| compound | symmetry | case | functional | nearest-neighbor distance averaged over all atoms [Å] | average distance from the Ga site to its 4 nearest neighbors [Å] |
|---|---|---|---|---|---|
| AgGaSTe | I212121 | on the lattice of AgInSTe | r2SCAN | 2.559 | 2.538 |